formula  case  method  remark  result
amorphous In-Ga-Zn oxide (In:Ga:Zn = 2:2:1)  O atom (neighbours In at 2.08 Å (which has 5 O), In at 2.13 Å (5 O), In at 2.13 Å (6 O)), defect-free, quenched sample 1, 1 eV broadening, energy scale calibrated to ZnO's measured peak  r2SCAN with half a core hole  such values missed their lab check; a learned potential made the glass  leading-edge position of the O K-edge XAS at σ_abs = 0.25 Mb 530.82 eV; spectral centroid E_c of the oxygen K-edge absorption in the range 528 to 548 eV 538.32 eV; energy position of peak 1 of 2 in the O K-edge X-ray absorption near-edge structure 532.6 eV; E_peak (O K-edge XAS, 2nd of 2 peaks) 537.6 eV
amorphous InGaZnO4  O atom (neighbours Zn at 1.97 Å (which has 4 O), Zn at 2.03 Å (4 O), In at 2.11 Å (6 O), In at 2.19 Å (6 O)), defect-free, quenched sample 1, 1 eV broadening, energy scale calibrated to ZnO's measured peak  r2SCAN with half a core hole  such values missed their lab check; a learned potential made the glass  leading-edge position of the O K-edge XAS at σ_abs = 0.25 Mb 531.49 eV; spectral centroid E_c of the oxygen K-edge absorption in the range 528 to 548 eV 538.81 eV; energy position of peak 1 of 3 in the O K-edge X-ray absorption near-edge structure 533.7 eV; E_peak (O K-edge XAS, 2nd of 3 peaks) 538.8 eV; oxygen K-edge NEXAFS peak position (3rd peak out of 3) 542.2 eV
a-In–Ga–Zn–O with cation ratio In:Ga:Zn = 10:1:1  O atom (neighbours In at 2.19 Å (which has 6 O), In at 2.20 Å (5 O), In at 2.25 Å (6 O)), melt-quench model no. 4, without defects, 1 eV smearing, energy calibration from the experimental ZnO peak position  LAK with a full core hole on r2SCAN geometries  such values missed their lab check; a learned potential made the glass  leading-edge position of the O K-edge XAS at σ_abs = 0.25 Mb 531.05 eV; spectral centroid E_c of the oxygen K-edge absorption in the range 528 to 548 eV 537.90 eV; energy position of peak 1 of 2 in the O K-edge X-ray absorption near-edge structure 532.8 eV; E_peak (O K-edge XAS, 2nd of 2 peaks) 536.0 eV
a-In–Ga–Zn–O with cation ratio In:Ga:Zn = 1:3:2  O atom (neighbours Ga at 1.88 Å (which has 4 O), Ga at 1.91 Å (4 O), Zn at 2.00 Å (5 O), In at 2.30 Å (5 O)), melt-quench model no. 3, without defects, 1 eV smearing, energy calibration from the experimental ZnO peak position  LAK with a full core hole on r2SCAN geometries  such values missed their lab check; a learned potential made the glass  leading-edge position of the O K-edge XAS at σ_abs = 0.25 Mb 532.89 eV; spectral centroid E_c of the oxygen K-edge absorption in the range 528 to 548 eV 538.79 eV; energy position of peak 1 of 4 in the O K-edge X-ray absorption near-edge structure 534.7 eV; E_peak (O K-edge XAS, 2nd of 4 peaks) 537.2 eV; oxygen K-edge NEXAFS peak position (3rd peak out of 4) 544.1 eV; X-ray absorption peak energy E_p (O K edge, 4th of 4 peaks) 546.8 eV
a-In–Ga–Zn–O with cation ratio In:Ga:Zn = 1:3:6  O atom (neighbours Ga at 1.84 Å (which has 4 O), Ga at 1.90 Å (4 O), Zn at 2.12 Å (4 O)), melt-quench model no. 2, without defects, 1 eV smearing, energy calibration from the experimental ZnO peak position  r2SCAN with a full core hole  such values missed their lab check; a learned potential made the glass  leading-edge position of the O K-edge XAS at σ_abs = 0.25 Mb 532.54 eV; spectral centroid E_c of the oxygen K-edge absorption in the range 528 to 548 eV 538.38 eV; O K-edge absorption peak energy (single peak) 534.6 eV
a-InGaO (In:Ga = 3:1)  hydroxyl's O at interstitial H (charge +1)  r2SCAN with half a core hole  such values missed their lab check; a learned potential made the glass; some sites aren't minima in HSE06; some sites include a lasting rearrangement of the glass  16-site average of the O K-shell photoabsorption threshold E_th (0.25 Mb crossing, 1 eV smearing, calibrated to the experimental ZnO peak position) 533.49 eV; lower end of the range of oxygen K-edge onsets across 16 sites (defined at 0.25 Mb, 1 eV spectral broadening, energy axis calibrated with the measured ZnO peak) 532.54 eV; oxygen K-edge X-ray absorption threshold, highest of 16 sites, taken where the cross section reaches 0.25 Mb with 1 eV broadening and calibration against the measured peak of ZnO 534.48 eV; 1σ width of the distribution of O K-edge absorption onset energies over 16 sites 0.43 eV; photon energy at which the O K-edge cross-section first reaches 0.25 Mb, averaged over the 4 sites bonded to 2 In and 1 Ga (1 eV broadening, calibrated to the measured ZnO peak) 533.64 eV; O K-edge XAS onset energy averaged over the 9 sites coordinated by 3 In (at a cross section of 0.25 Mb, broadened by 1 eV, aligned to the experimental ZnO peak) 533.28 eV
a-In–Ga–Zn–O with cation ratio In:Ga:Zn = 3:1:2  O atom (neighbours Ga at 1.93 Å (which has 5 O), In at 2.13 Å (6 O), In at 2.16 Å (6 O), Zn at 2.31 Å (5 O)), melt-quench model no. 1, without defects, 1 eV smearing, energy calibration from the experimental ZnO peak position  r2SCAN with half a core hole  such values missed their lab check; a learned potential made the glass  leading-edge position of the O K-edge XAS at σ_abs = 0.25 Mb 531.83 eV; spectral centroid E_c of the oxygen K-edge absorption in the range 528 to 548 eV 538.36 eV; energy position of peak 1 of 3 in the O K-edge X-ray absorption near-edge structure 535.1 eV; E_peak (O K-edge XAS, 2nd of 3 peaks) 537.0 eV; oxygen K-edge NEXAFS peak position (3rd peak out of 3) 539.8 eV
a-In–Ga–Zn–O with cation ratio In:Ga:Zn = 4:2:3  O atom (neighbours In at 2.08 Å (which has 5 O), In at 2.11 Å (6 O), In at 2.15 Å (5 O)), melt-quench model no. 2, without defects, 1 eV smearing, energy calibration from the experimental ZnO peak position  r2SCAN with a full core hole  such values missed their lab check; a learned potential made the glass  leading-edge position of the O K-edge XAS at σ_abs = 0.25 Mb 531.09 eV; spectral centroid E_c of the oxygen K-edge absorption in the range 528 to 548 eV 538.44 eV; energy position of peak 1 of 4 in the O K-edge X-ray absorption near-edge structure 532.6 eV; E_peak (O K-edge XAS, 2nd of 4 peaks) 535.3 eV; oxygen K-edge NEXAFS peak position (3rd peak out of 4) 539.4 eV; X-ray absorption peak energy E_p (O K edge, 4th of 4 peaks) 544.9 eV
a-In–Ga–Zn–O with cation ratio In:Ga:Zn = 2:1:1  O atom (of a hydroxyl; neighbours In at 2.20 Å (which has 5 O), In at 2.27 Å (6 O), In at 2.42 Å (6 O); H at 0.970 Å; 0.97 Å from the defect) at interstitial H (charge +1; as a hydroxyl; nearest metals In at 2.6 Å, In at 2.7 Å, In at 2.7 Å, Zn at 2.8 Å and Ga at 3.2 Å), broadening width 1 eV, energies corrected to reproduce the experimental peak in ZnO  r2SCAN with a full core hole  such values missed their lab check; a learned potential made the glass  leading-edge position of the O K-edge XAS at σ_abs = 0.25 Mb 533.04 eV; spectral centroid E_c of the oxygen K-edge absorption in the range 528 to 548 eV 539.19 eV; energy position of peak 1 of 2 in the O K-edge X-ray absorption near-edge structure 534.6 eV; E_peak (O K-edge XAS, 2nd of 2 peaks) 537.9 eV
In2O3 with an amorphous structure  O atom (neighbours In at 2.08 Å (which has 5 O), In at 2.08 Å (5 O), In at 2.30 Å (6 O)), melt-quench model no. 3, without defects, 1 eV smearing, energy calibration from the experimental ZnO peak position  r2SCAN with half a core hole  such values missed their lab check; a learned potential made the glass  leading-edge position of the O K-edge XAS at σ_abs = 0.25 Mb 530.36 eV; spectral centroid E_c of the oxygen K-edge absorption in the range 528 to 548 eV 538.20 eV; energy position of peak 1 of 4 in the O K-edge X-ray absorption near-edge structure 532.7 eV; E_peak (O K-edge XAS, 2nd of 4 peaks) 537.1 eV; oxygen K-edge NEXAFS peak position (3rd peak out of 4) 539.5 eV; X-ray absorption peak energy E_p (O K edge, 4th of 4 peaks) 541.3 eV
a-In–Ga–Zn–O with cation ratio In:Ga:Zn = 4:1:1  O atom (of a hydroxyl; neighbours In at 2.12 Å (which has 5 O), In at 2.21 Å (6 O), Zn at 2.36 Å (5 O); H at 0.984 Å; 0.98 Å from the defect) at interstitial H (charge +1; as a hydroxyl; nearest metals Ga at 2.5 Å, In at 2.5 Å, In at 2.5 Å, Zn at 2.7 Å and In at 3.3 Å), broadening width 1 eV, energies corrected to reproduce the experimental peak in ZnO  r2SCAN with a full core hole  such values missed their lab check; a learned potential made the glass  leading-edge position of the O K-edge XAS at σ_abs = 0.25 Mb 533.19 eV; spectral centroid E_c of the oxygen K-edge absorption in the range 528 to 548 eV 539.36 eV; energy position of peak 1 of 4 in the O K-edge X-ray absorption near-edge structure 534.8 eV; E_peak (O K-edge XAS, 2nd of 4 peaks) 536.7 eV; oxygen K-edge NEXAFS peak position (3rd peak out of 4) 539.5 eV; X-ray absorption peak energy E_p (O K edge, 4th of 4 peaks) 542.8 eV
amorphous In-Ga oxide (In:Ga = 1:1)  O atom (neighbours Ga at 1.88 Å (which has 5 O), Ga at 1.89 Å (4 O), In at 2.17 Å (5 O)), defect-free, quenched sample 1, 1 eV broadening, energy scale calibrated to ZnO's measured peak  r2SCAN with half a core hole  such values missed their lab check; a learned potential made the glass  leading-edge position of the O K-edge XAS at σ_abs = 0.25 Mb 532.13 eV; spectral centroid E_c of the oxygen K-edge absorption in the range 528 to 548 eV 539.22 eV; energy position of peak 1 of 5 in the O K-edge X-ray absorption near-edge structure 535.1 eV; E_peak (O K-edge XAS, 2nd of 5 peaks) 538.2 eV; oxygen K-edge NEXAFS peak position (3rd peak out of 5) 539.9 eV; X-ray absorption peak energy E_p (O K edge, 4th of 5 peaks) 544.2 eV
a-InZnO (In:Zn = 1:1)  O atom (of those within 4 Å) whose 1s level changes most at an O vacancy (charge +2)  r2SCAN with a full core hole  such values missed their lab check; a learned potential made the glass; some sites aren't minima in HSE06; some sites include a lasting rearrangement of the glass  16-site average of the O K-shell photoabsorption threshold E_th (0.25 Mb crossing, 1 eV smearing, calibrated to the experimental ZnO peak position) 531.41 eV; lower end of the range of oxygen K-edge onsets across 16 sites (defined at 0.25 Mb, 1 eV spectral broadening, energy axis calibrated with the measured ZnO peak) 530.81 eV; oxygen K-edge X-ray absorption threshold, highest of 16 sites, taken where the cross section reaches 0.25 Mb with 1 eV broadening and calibration against the measured peak of ZnO 532.09 eV; 1σ width of the distribution of O K-edge absorption onset energies over 16 sites 0.35 eV; photon energy at which the O K-edge cross-section first reaches 0.25 Mb, averaged over the 6 sites bonded to 2 In and 2 Zn (1 eV broadening, calibrated to the measured ZnO peak) 531.52 eV; photon energy at which the O K-edge cross-section first reaches 0.25 Mb, averaged over the 4 sites bonded to 3 In and 1 Zn (1 eV broadening, calibrated to the measured ZnO peak) 531.50 eV
amorphous Ga2O3  O atom (neighbours Ga at 1.87 Å (which has 4 O), Ga at 1.89 Å (5 O), Ga at 2.07 Å (6 O), Ga at 2.32 Å (5 O)), defect-free, quenched sample 4, 1 eV broadening, energy scale calibrated to ZnO's measured peak  r2SCAN with half a core hole  such values missed their lab check; a learned potential made the glass  leading-edge position of the O K-edge XAS at σ_abs = 0.25 Mb 532.83 eV; spectral centroid E_c of the oxygen K-edge absorption in the range 528 to 548 eV 539.33 eV; energy position of peak 1 of 3 in the O K-edge X-ray absorption near-edge structure 534.7 eV; E_peak (O K-edge XAS, 2nd of 3 peaks) 537.8 eV; oxygen K-edge NEXAFS peak position (3rd peak out of 3) 540.6 eV
amorphous In-Ga-Zn oxide (In:Ga:Zn = 3:1:1)  O atom (neighbours Ga at 2.01 Å (which has 5 O), In at 2.20 Å (5 O), In at 2.20 Å (5 O), In at 2.27 Å (5 O)), defect-free, quenched sample 3, 1 eV broadening, energy scale calibrated to ZnO's measured peak  r2SCAN with half a core hole  such values missed their lab check; a learned potential made the glass  leading-edge position of the O K-edge XAS at σ_abs = 0.25 Mb 531.58 eV; spectral centroid E_c of the oxygen K-edge absorption in the range 528 to 548 eV 538.67 eV; energy position of peak 1 of 5 in the O K-edge X-ray absorption near-edge structure 533.1 eV; E_peak (O K-edge XAS, 2nd of 5 peaks) 534.8 eV; oxygen K-edge NEXAFS peak position (3rd peak out of 5) 536.3 eV; X-ray absorption peak energy E_p (O K edge, 4th of 5 peaks) 538.8 eV
amorphous In-Zn oxide (In:Zn = 1:3)  O atom (of a hydroxyl; neighbours Zn at 1.98 Å (which has 4 O), Zn at 2.09 Å (4 O), Zn at 2.13 Å (5 O); H at 1.026 Å; 1.03 Å from the defect) at interstitial H (charge +1; as a hydroxyl; nearest metals Zn at 2.3 Å, Zn at 2.3 Å, Zn at 2.5 Å, Zn at 2.5 Å and In at 2.6 Å), 1 eV broadening, energy scale calibrated to ZnO's measured peak  r2SCAN with a full core hole  such values missed their lab check; a learned potential made the glass  leading-edge position of the O K-edge XAS at σ_abs = 0.25 Mb 533.46 eV; spectral centroid E_c of the oxygen K-edge absorption in the range 528 to 548 eV 539.35 eV; O K-edge absorption peak energy (single peak) 539.6 eV
amorphous In-Ga-Zn oxide (In:Ga:Zn = 1:1:2)  O atom (neighbours Zn at 1.93 Å (which has 4 O), In at 2.05 Å (5 O), In at 2.17 Å (5 O)), defect-free, quenched sample 2, 1 eV broadening, energy scale calibrated to ZnO's measured peak  LAK with a full core hole on r2SCAN geometries  such values missed their lab check; a learned potential made the glass  leading-edge position of the O K-edge XAS at σ_abs = 0.25 Mb 531.21 eV; spectral centroid E_c of the oxygen K-edge absorption in the range 528 to 548 eV 538.26 eV; energy position of peak 1 of 3 in the O K-edge X-ray absorption near-edge structure 532.8 eV; E_peak (O K-edge XAS, 2nd of 3 peaks) 536.9 eV; oxygen K-edge NEXAFS peak position (3rd peak out of 3) 546.6 eV
a-In–Ga–Zn–O with cation ratio In:Ga:Zn = 1:1:4  O atom (neighbours Zn at 1.94 Å (which has 4 O), Zn at 1.96 Å (4 O), Zn at 1.97 Å (4 O), Zn at 2.05 Å (5 O)), melt-quench model no. 4, without defects, 1 eV smearing, energy calibration from the experimental ZnO peak position  r2SCAN with a full core hole  such values missed their lab check; a learned potential made the glass  leading-edge position of the O K-edge XAS at σ_abs = 0.25 Mb 531.96 eV; spectral centroid E_c of the oxygen K-edge absorption in the range 528 to 548 eV 538.78 eV; energy position of peak 1 of 3 in the O K-edge X-ray absorption near-edge structure 534.2 eV; E_peak (O K-edge XAS, 2nd of 3 peaks) 539.1 eV; oxygen K-edge NEXAFS peak position (3rd peak out of 3) 546.0 eV